First-principles data

* C2H2AgN7O4 (space group P2_12_12_1): r2SCAN+rVV10 EFG V_zz (Ag) -10.9 ×10²¹ V/m², η of the EFG at Ag 0.70